Simulation summary

compound & space group & system & theory & remark & E_form [eV] \\
\hline
monoclinic BiIn2SbTe4 & P2/m & neutral indium antisite on the bismuth site (In_Bi), 32-atom cell, chemical potentials of the pure elements & r²SCAN+D3(BJ) & doubtful & -0.58 \\
tetragonal Pt8Sb & I4/mmm & neutral antimony antisite on the platinum site (Sb_Pt) (next to 11 Pt and 1 Sb), 27-site supercell, μ_Sb at the Sb-rich limit & GGA-PBEsol & - & -0.38 \\
Ba5Pd2Bi & Fmmm & neutral Ba vacancy (14-fold site), 32-atom cell, from the pure elements & r²SCAN & - & 0.22 \\
monoclinic Nb2ZrMgO8 & C2 & neutral magnesium antisite on the niobium site (Mg_Nb) (site 1 of 2), 24-atom cell, chemical potentials of the pure elements & r²SCAN & - & 8.07 \\
tetragonal InCo2Sc & P4/mmm & neutral indium antisite on the scandium site (In_Sc), 32-atom cell, chemical potentials of the pure elements & HSE06 & doubtful: it includes the strain energy of another functional's geometry & 1.35 \\
triclinic ordered MoS0.25Te1.75 & P1 & neutral molybdenum vacancy (V_Mo) (site 4 of 4), 24-atom cell, chemical potentials of the pure elements & MACE-MPA-0 (machine-learned potential) & doubtful: it includes the strain energy of another functional's geometry & 2.13 \\
tetragonal InMgCa & I4/mmm & neutral indium vacancy (V_In), 30-atom cell, chemical potentials of the pure elements & HSE06 & doubtful: it includes the strain energy of another functional's geometry & 0.94 \\
InGaAl3P5 & P1 & neutral Al vacancy (site 2 of 3), 40-atom cell, from the pure elements & PET-OMat-S (machine-learned potential) & - & 4.97 \\
tetragonal ordered Ca4As2.5P0.5 & I-4 & neutral calcium vacancy (V_Ca) (site 1 of 2), 28-atom cell, chemical potentials of the pure elements & GGA-PBEsol & - & 2.79 \\
tetragonal AlRh5Sc2B2 & P4/mbm & neutral rhodium antisite on the aluminum site (Rh_Al), 40-atom cell, chemical potentials of the pure elements & r²SCAN & - & 3.29 \\
hexagonal RuWHfC & P-6m2 & neutral tungsten self-interstitial (W_i), 32-atom cell, chemical potentials of the pure elements & r²SCAN & - & 1.94 \\
monoclinic Ba2GeTe5 & Cm & neutral tellurium vacancy (V_Te) (site 3 of 4), 32-atom cell, chemical potentials of the pure elements & SevenNet-0 (machine-learned potential) & - & 0.34 \\